DFT results

Within RPBE//rev-vdW-DF2, the reaction cyclo[CH2CH2CH2CH2CH2CH2CH2CH]* → cyclo[CH2CH2CH2CH2CH2CH2CHCH]* + H* on Al/Cu-terminated θ-CuAl2(101) (remark: not checked against measurements) is found to have a reaction energy at infinite separation of the adsorbed species of 0.31 eV.